First-principles data

We ran r2SCAN+U on MoO12P4 in #15 and found that its shear modulus is 28.7 GPa, its Young's modulus is 70.0 GPa, its Poisson ratio is 0.22, its density is 3.13 g/cm³, its hydrostatic bulk modulus is 35.2 GPa and its universal anisotropy index is 2.6. When MoO12P4 (phase not stated) is measured, the density is 3.28 g/cm³ (powder, 273 K).

We ran DFT-r2SCAN on B6VZr2 in #191 and found that its shear modulus is 228 GPa, its Young's modulus is 521 GPa, its Poisson ratio is 0.14, its density is 5.74 g/cm³, its hydrostatic bulk modulus is 242 GPa and its universal anisotropy index is 0.14.